compound, case, theory, remark, result
reaction Ru(Me-amd)2(CO)2* → Ru(Me-amd)2(CO)* + CO* on Ru(10-15) precovered with 5.9 CO per nm², "1.69 nm² cell, Me-amd: N,N'-dimethylacetamidinate", r2SCAN+rVV10//rev-vdW-DF2, the same calculation in rev-vdW-DF2 missed its lab check on clean surfaces' barriers; the saddle has no imaginary mode on a rigid slab; any barrier to entering the layer is left out, energy of the transition state relative to the gas-phase reactant -5.52 eV
Rh(hfac)(CO)2* → Rh(CF3C(O)CC(CF3)O)(CO)2* + H* on Rh(211) + 5.6 O/nm², "1.78 nm² cell, hfac: hexafluoroacetylacetonate", RPBE//rev-vdW-DF2, -, energy of the transition state relative to the gas-phase reactant 2.28 eV
elementary step MoOF4* → MoOF3* + F* on O-covered Mo(110) with 10.7 preadsorbed O atoms per nm², supercell area of 1.12 nm², r2SCAN+rVV10//rev-vdW-DF2, "the same calculation in rev-vdW-DF2 missed its lab check on clean surfaces' barriers; the layer has a lower arrangement that the search missed; the layer rearranges into a higher form than its reference, and a lower one may exist", "energy of the transition state relative to the gas-phase reactant -1.70 eV; energy of the transition state less that on the clean surface, both relative to the gas 2.41 eV"
reaction Ir(EtCp)(chd)* → Ir(EtCp)* + chd* on Ir(111) precovered with 7.4 O per nm², "1.61 nm² cell, chd: 1,3-cyclohexadiene", optB88-vdW//rev-vdW-DF2, the same calculation in rev-vdW-DF2 missed its lab check on clean surfaces' barriers; any barrier to entering the layer is left out; DFT didn't follow the whole path, energy of the transition state relative to the gas-phase reactant -0.30 eV
the reaction MoH2Cp2* → MoH2(Cp)* + (Cp)* on Si-terminated tetragonal MoSi2(112) precovered with 6.1 Cl per nm², 1.65 nm² cell, RPBE//rev-vdW-DF2, "the surface itself rearranges; the layer rearranges into a higher form than its reference, and a lower one may exist; the search may have missed a lower arrangement of the layer; may include a further rebuilding of the surface; DFT didn't follow the whole path", energy of the transition state relative to the gas-phase reactant 4.45 eV
reaction Ru(chd)(CO)3* → Ru(chd)(CO)2* + CO* on Al-terminated RuAl(100) precovered with 22.3 Ru per nm², "1.61 nm² cell, chd: 1,3-cyclohexadiene", r2SCAN+rVV10//rev-vdW-DF2, "the same calculation in rev-vdW-DF2 missed its lab check on clean surfaces' barriers; the barrier may be too high, as the path starts above the reactants' lowest state; may include the slab's own magnetism; the search may have missed a lower arrangement of the layer", energy of the transition state relative to the gas-phase reactant -5.01 eV
reaction Co(acac)2* → Co(CH3C(O)CHC(CH2)O)(acac)* + H* on Si-terminated CoSi2(111) precovered with 8.1 H per nm², "1.49 nm² cell, acac: acetylacetonate", RPBE//rev-vdW-DF2, the layer has a lower arrangement that the search missed, "energy of the transition state relative to the gas-phase reactant 1.26 eV; energy of the transition state less that on the clean surface, both relative to the gas 0.22 eV"